Within PBEsol, orthorhombic CoNiAgCu (space group Pmm2, No. 25) is found to have a formation energy of 0.28 eV/atom.

hexagonal Sc2N (space group P63mc, No. 186) was studied in PBEsol (remark: without LO-TO splitting), where its highest zone-center phonon frequency equals 473 cm-1.